DFT results

- diffusion of the pair of substitutional W and a vacancy on Ta sites in bulk WC-type TaN: GGA-PBEsol (remark: not checked against measurements; not relaxed in its magnetic state) activation energy for migration 3.89 eV